Formula, Symmetry, Method, Result
La8PdGa2, "C2/m, No. 12", r2SCAN, Ga quadrupolar coupling magnitude 10.5 MHz; max. NQR freq. (Ga) 5.87 MHz
CuAu4Zn2Sn, "R-3m, No. 166", r2SCAN, Zn quadrupolar coupling magnitude 12.7 MHz; max. NQR freq. (Zn) 3.81 MHz; principal component of the electric field gradient at the tin site 9.88 ×10²¹ V/m²; asymmetry parameter η of the Sn EFG tensor 0.00
Zr4Ru7Ge6, "Im-3m, No. 229", r2SCAN, Ge quadrupolar coupling magnitude 6.63 MHz; max. NQR freq. (Ge) 1.11 MHz
Rb4Zr6BCl18, "C2/m, No. 12", r2SCAN+rVV10, B quadrupolar coupling magnitude 0.035 MHz; max. NQR freq. (B) 0.019 MHz
CuCrHfS4, "Imma, No. 74", r2SCAN, Cr quadrupolar coupling magnitude 4.21 MHz; max. NQR freq. (Cr) 2.28 MHz; principal component of the electric field gradient at the hafnium site 3.68 ×10²¹ V/m²; asymmetry parameter η of the Hf EFG tensor 0.20; Hf quadrupolar coupling magnitude 300 MHz; max. NQR freq. (Hf) 64.0 MHz
ScPd2Cu3, "C2/c, No. 15", r2SCAN, Pd quadrupolar coupling magnitude 136 MHz; max. NQR freq. (Pd) 37.0 MHz
LaRh2As2, I4/mmm, r2SCAN, As quadrupolar coupling magnitude 23.9 MHz; max. NQR freq. (As) 12.0 MHz
Ti2AlN, R-3m, r2SCAN, Al quadrupolar coupling magnitude 16.4 MHz; max. NQR freq. (Al) 4.91 MHz; principal component of the electric field gradient at the nitrogen site 0.30 ×10²¹ V/m²; asymmetry parameter η of the N EFG tensor 0.00; N quadrupolar coupling magnitude 0.147 MHz; max. NQR freq. (N) 0.110 MHz
C5H4BrNO, "Pna2_1, No. 33", r2SCAN+rVV10, N quadrupolar coupling magnitude 3.95 MHz; max. NQR freq. (N) 3.03 MHz; principal component of the electric field gradient at the bromine site 73.5 ×10²¹ V/m²; asymmetry parameter η of the Br EFG tensor 0.13; Br quadrupolar coupling magnitude 549 MHz; max. NQR freq. (Br) 275 MHz
La2Ni2Cu3, C2/m, r2SCAN, Ni quadrupolar coupling magnitude 19.3 MHz; max. NQR freq. (Ni) 9.77 MHz
RhPaTiO6, "P4_2nm, No. 102", r2SCAN, Ti quadrupolar coupling magnitude 11.3 MHz; max. NQR freq. (Ti) 2.22 MHz
ScMgCu, "P-62m, No. 189", r2SCAN, Mg quadrupolar coupling magnitude 1.55 MHz; max. NQR freq. (Mg) 0.436 MHz